First-principles data

HSE run on hexagonal La2O3 (space group #164), manganese substituting for lanthanum, charge +1, spin 3/2, about Cs symmetry, nucleus: La with 7 O at 2.35 to 2.71 Å, 4.02 Å from the atom with the most spin, mean of 2 alike (remark: hardly checked against measurements for such a metal; this charge is never the stable one; the isotropic part lacks core polarization) finished: ¹³⁹La A-tensor principal component (smallest in magnitude) = 5.71 MHz, ¹³⁹La A-tensor principal component (intermediate in magnitude) = 6.11 MHz, eigenvalue of the ¹³⁹La hyperfine interaction tensor with the largest absolute value = 8.27 MHz
HSE run on baddeleyite-type HfO2, defect pair of lanthanum substituting for hafnium and carbon substituting for oxygen, charge +2, spin 1/2, on the O site with 3 Hf at a mean 2.08 Å, about C1 symmetry, nucleus: La with 7 O at 2.23 to 2.90 Å, part of the defect, 3.22 Å from the atom with the most spin (remark: the isotropic part lacks core polarization) finished: ¹³⁹La A-tensor principal component (smallest in magnitude) = 7.26 MHz, ¹³⁹La A-tensor principal component (intermediate in magnitude) = 7.72 MHz, eigenvalue of the ¹³⁹La hyperfine interaction tensor with the largest absolute value = 21.2 MHz
HSE run on monoclinic ZrO2 (space group P21/c), La on Zr's site next to Ti on Zr's site, charge 0, spin 1/2, about C1 symmetry, nucleus: La with 7 O at 2.24 to 2.50 Å, part of the defect, 4.49 Å from the atom with the most spin (remark: a lower, rearranged state exists; the isotropic part lacks core polarization) finished: ¹³⁹La A-tensor principal component (smallest in magnitude) = 38.7 MHz, ¹³⁹La A-tensor principal component (intermediate in magnitude) = 39.1 MHz, eigenvalue of the ¹³⁹La hyperfine interaction tensor with the largest absolute value = 80.6 MHz